| Crystal | Case | Functional | Remark | Quadrupolar coupling C_Q(²H) [MHz] | η (EFG) |
|---|---|---|---|---|---|
| amorphous In-Ga oxide (In:Ga = 2:1) | H atom (neighbours In at 1.89 Å (which has 5 O), In at 2.02 Å (5 O), In at 2.18 Å (5 O); nearest O at 2.53 and 2.58 Å) at an O vacancy holding one H (charge +1; as H on metal; the missing O was bonded to 3 In and 1 Ga; nearest metals In at 2.2 Å, In at 2.2 Å, In at 2.2 Å, Ga at 2.3 Å and Ga at 4.0 Å) | HSE06 on r2SCAN geometries | such values missed their lab check, which had only other elements; a learned potential made the glass; the sign means little, as η is near 1 | -0.036 | 0.89 |
| indium gallium oxide (amorphous, 1 In per 2 Ga) | H atom (of a hydroxyl; nearest O at 0.970 and 2.18 Å; its O has Ga at 1.96 Å (which has 4 O), Ga at 2.23 Å (5 O), In at 2.38 Å (6 O)) at an O vacancy holding two H (charge +2; as one H on metal and a hydroxyl; the missing O was bonded to 3 Ga; nearest metals Ga at 1.8 Å, Ga at 2.3 Å, Ga at 2.7 Å, Ga at 3.0 Å and Ga at 3.0 Å) | LAK on r2SCAN geometries | such values missed their lab check, which had only other elements; a learned potential made the glass | 0.283 | 0.05 |
| amorphous Ga-Zn oxide (Ga:Zn = 1:1) | H atom (of a hydroxyl; nearest O at 0.993 and 1.69 Å; its O has Zn at 1.91 Å (which has 4 O), Zn at 1.99 Å (4 O), Ga at 2.35 Å (5 O)) at interstitial H (charge +1; as a hydroxyl; nearest metals Zn at 2.2 Å, Zn at 2.5 Å, Ga at 2.7 Å, Zn at 2.7 Å and Ga at 2.8 Å) | LAK on r2SCAN geometries | such values missed their lab check, which had only other elements; a learned potential made the glass; includes a lasting rearrangement of the glass | 0.208 | 0.08 |
| amorphous In-Ga oxide (In:Ga = 1:1) | H atom (neighbours Ga at 1.71 Å (which has 4 O), Ga at 2.00 Å (4 O); nearest O at 2.36 and 2.58 Å) at interstitial H (charge -1; as H on metal; nearest metals Ga at 1.7 Å, Ga at 2.0 Å, In at 3.1 Å, In at 3.1 Å and In at 3.3 Å) | LAK on r2SCAN geometries | such values missed their lab check, which had only other elements; a learned potential made the glass; usually not the lowest form at this charge | 0.041 | 0.56 |
| non-crystalline In–Ga–Zn oxide with [In]:[Ga]:[Zn] = 4:2:3 | H atom (neighbours In at 1.76 Å (which has 4 O); nearest O at 2.73 and 2.87 Å) at an O vacancy holding one H (charge -1; as H on metal; the missing O was bonded to 1 In, 1 Ga and 2 Zn; nearest metals Ga at 1.7 Å, Zn at 1.9 Å, Zn at 1.9 Å, In at 2.6 Å and Ga at 3.2 Å) | LAK on r2SCAN geometries | such values missed their lab check, which had only other elements; a learned potential made the glass; metals trap two of the electrons, and in HSE06 such forms are almost never as stable as charge +1 | 0.061 | 0.13 |
| indium zinc oxide (amorphous, 5 In per 1 Zn) | H atom (neighbours In at 1.77 Å (which has 5 O), In at 2.28 Å (6 O); nearest O at 2.25 and 2.55 Å) at an O vacancy holding two H (charge 0; as two H on metals; the missing O was bonded to 2 In and 1 Zn; nearest metals Zn at 1.9 Å, In at 2.2 Å, In at 2.4 Å, Zn at 3.2 Å and In at 3.4 Å) | LAK on r2SCAN geometries | such values missed their lab check, which had only other elements; a learned potential made the glass; the structure isn't a minimum in HSE06 | 0.048 | 0.40 |
| non-crystalline In–Ga–Zn oxide with [In]:[Ga]:[Zn] = 5:1:6 | H atom (neighbours Ga at 1.55 Å (which has 3 O); nearest O at 2.59 and 2.76 Å) at an O vacancy holding two H (charge 0; as one H on metal and a hydroxyl; the missing O was bonded to 2 In and 1 Ga; nearest metals Ga at 1.9 Å, In at 2.3 Å, In at 2.5 Å, Zn at 3.2 Å and Zn at 3.8 Å) | DFT-r2SCAN | such values missed their lab check, which had only other elements; a learned potential made the glass; it may ionize in a larger cell | 0.079 | 0.10 |
| gallium zinc oxide (amorphous, 2 Ga per 1 Zn) | H atom (neighbours Ga at 1.62 Å (which has 4 O), Zn at 1.93 Å (4 O); nearest O at 2.43 and 2.44 Å) at an O vacancy holding two H (charge 0; as two H on metals; the missing O was bonded to 2 Ga and 2 Zn; nearest metals Ga at 2.2 Å, Ga at 2.4 Å, Zn at 2.5 Å, Zn at 2.6 Å and Ga at 3.6 Å) | HSE06 on r2SCAN geometries | such values missed their lab check, which had only other elements; a learned potential made the glass | 0.069 | 0.22 |
| gallium zinc oxide (amorphous, 5 Ga per 1 Zn) | H atom (neighbours Ga at 1.53 Å (which has 3 O), Zn at 2.17 Å (5 O); nearest O at 2.43 and 2.62 Å) at interstitial H (charge -1; as H on metal; nearest metals Ga at 1.5 Å, Zn at 2.2 Å, Ga at 2.7 Å, Ga at 3.0 Å and Ga at 3.3 Å) | HSE06 on r2SCAN geometries | such values missed their lab check, which had only other elements; a learned potential made the glass; usually not the lowest form at this charge; includes a lasting rearrangement of the glass | 0.086 | 0.11 |
| indium zinc oxide (amorphous, 1 In per 5 Zn) | H atom (neighbours Zn at 1.62 Å (which has 3 O); nearest O at 2.46 and 2.76 Å; H at 1.50 Å) at two interstitial H from a split H2 (charge 0; as one H on metal and a hydroxyl; the metals nearest to either H are Zn at 1.6 Å, Zn at 2.4 Å, Zn at 2.5 Å, In at 2.6 Å and In at 2.7 Å) | HSE06 on r2SCAN geometries | such values missed their lab check, which had only other elements; a learned potential made the glass; includes a lasting rearrangement of the glass | 0.055 | 0.42 |
| amorphous In-Ga oxide (In:Ga = 3:1) | H atom (neighbours In at 1.80 Å (which has 5 O), In at 1.93 Å (6 O); nearest O at 2.34 and 2.44 Å) at interstitial H (charge -1; as H on metal; nearest metals In at 1.8 Å, In at 1.9 Å, In at 2.9 Å, In at 3.2 Å and In at 3.3 Å) | DFT-r2SCAN | such values missed their lab check, which had only other elements; a learned potential made the glass; usually not the lowest form at this charge | 0.082 | 0.02 |
| low-density a-InGaZnO$_{4}$ (ρ = 4.75 g/cm³) | H atom (neighbours Zn at 1.73 Å (which has 3 O), In at 1.87 Å (3 O); nearest O at 2.65 and 2.69 Å) at an O vacancy with one H 4.3 Å away (charge +1; as H on metal; the missing O was bonded to 2 In and 1 Ga; the metals nearest to the vacant site are Ga at 1.9 Å, In at 2.4 Å, In at 2.9 Å, Zn at 3.3 Å and Zn at 4.0 Å) | LAK on r2SCAN geometries | such values missed their lab check, which had only other elements; a learned potential made the glass | 0.052 | 0.55 |
| Ga$_{2}$O$_{3}$ (amorphous) | H atom (neighbours Ga at 1.62 Å (which has 4 O), Ga at 1.90 Å (5 O); nearest O at 2.44 and 2.44 Å) at interstitial H (charge -1; as H on metal; nearest metals Ga at 1.6 Å, Ga at 1.9 Å, Ga at 2.9 Å, Ga at 3.0 Å and Ga at 3.4 Å) | DFT-r2SCAN | such values missed their lab check, which had only other elements; a learned potential made the glass; usually not the lowest form at this charge; includes a lasting rearrangement of the glass | 0.083 | 0.10 |
| In$_{2}$O$_{3}$ (amorphous) | H atom (neighbours In at 1.89 Å (which has 5 O), In at 2.13 Å (4 O); nearest O at 2.49 and 2.53 Å; H at 1.60 Å) at two interstitial H from a split H2 (charge 0; as one H on metal and a hydroxyl; the metals nearest to either H are In at 1.9 Å, In at 2.1 Å, In at 2.6 Å, In at 2.6 Å and In at 3.1 Å) | DFT-r2SCAN | such values missed their lab check, which had only other elements; a learned potential made the glass; includes a lasting rearrangement of the glass; the sign means little, as η is near 1 | -0.029 | 0.95 |
| non-crystalline In–Ga–Zn oxide with [In]:[Ga]:[Zn] = 1:2:1 | H atom (of a hydroxyl; nearest O at 1.003 and 1.59 Å; its O has Ga at 1.99 Å (which has 5 O), Zn at 2.25 Å (4 O), In at 2.28 Å (6 O)) at interstitial H (charge +1; as a hydroxyl; nearest metals Zn at 2.3 Å, In at 2.4 Å, Ga at 2.6 Å, In at 2.6 Å and Ga at 2.8 Å) | DFT-r2SCAN | such values missed their lab check, which had only other elements; a learned potential made the glass | 0.180 | 0.04 |
| amorphous Ga-Zn oxide (Ga:Zn = 1:5) | H atom (of a hydroxyl; nearest O at 0.990 and 1.70 Å; its O has Zn at 2.00 Å (which has 3 O), Zn at 2.10 Å (4 O), Zn at 2.20 Å (5 O)) at interstitial H (charge -1; as a hydroxyl; nearest metals Zn at 2.3 Å, Zn at 2.4 Å, Zn at 2.6 Å, Ga at 2.6 Å and Zn at 2.6 Å) | HSE06 on r2SCAN geometries | such values missed their lab check, which had only other elements; a learned potential made the glass; metals trap two of the electrons, and in HSE06 such forms are almost never as stable as charge +1; includes a lasting rearrangement of the glass | 0.216 | 0.02 |
| indium zinc oxide (amorphous, 1 In per 3 Zn) | H atom (neighbours Zn at 1.62 Å (which has 3 O), Zn at 1.66 Å (3 O); nearest O at 2.45 and 2.49 Å) at an O vacancy with one H 3.0 Å away (charge -1; as H on metal; the missing O was bonded to 1 In and 3 Zn; the metals nearest to the vacant site are Zn at 1.4 Å, Zn at 1.5 Å, In at 2.1 Å, Zn at 2.5 Å and Zn at 3.2 Å) | LAK on r2SCAN geometries | such values missed their lab check, which had only other elements; a learned potential made the glass; it may ionize in a larger cell; metals trap two of the electrons, and in HSE06 such forms are almost never as stable as charge +1; the sign means little, as η is near 1 | 0.055 | 0.97 |
| indium zinc oxide (amorphous, 1 In per 2 Zn) | H atom (neighbours Zn at 1.68 Å (which has 3 O), In at 1.87 Å (4 O), Zn at 1.97 Å (4 O); nearest O at 2.46 and 2.52 Å) at an O vacancy holding one H (charge +1; as H on metal; the missing O was bonded to 1 In and 3 Zn; nearest metals Zn at 1.7 Å, In at 1.9 Å, Zn at 2.2 Å, Zn at 2.7 Å and In at 3.3 Å) | DFT-r2SCAN | such values missed their lab check, which had only other elements; a learned potential made the glass; the sign means little, as η is near 1 | 0.050 | 0.98 |
| non-crystalline In–Ga–Zn oxide with [In]:[Ga]:[Zn] = 3:1:1 | H atom (of a hydroxyl; nearest O at 0.968 and 2.17 Å; its O has Zn at 2.10 Å (which has 5 O), In at 2.21 Å (4 O), In at 2.30 Å (6 O)) at interstitial H (charge -1; as a hydroxyl; nearest metals Zn at 2.4 Å, Zn at 2.7 Å, In at 2.7 Å, In at 2.9 Å and In at 2.9 Å) | HSE06 on r2SCAN geometries | such values missed their lab check, which had only other elements; a learned potential made the glass; metals trap two of the electrons, and in HSE06 such forms are almost never as stable as charge +1; includes a lasting rearrangement of the glass | 0.293 | 0.01 |
| non-crystalline In–Ga–Zn oxide with [In]:[Ga]:[Zn] = 1:1:4 | H atom (neighbours Zn at 1.62 Å (which has 3 O), Zn at 1.69 Å (4 O); nearest O at 2.72 and 2.80 Å) at an O vacancy holding one H (charge -1; as H on metal; the missing O was bonded to 1 Ga and 2 Zn; nearest metals Ga at 1.6 Å, Zn at 1.7 Å, Zn at 2.3 Å, Zn at 3.1 Å and Zn at 3.2 Å) | HSE06 on r2SCAN geometries | such values missed their lab check, which had only other elements; a learned potential made the glass; metals trap two of the electrons, and in HSE06 such forms are almost never as stable as charge +1 | 0.081 | 0.28 |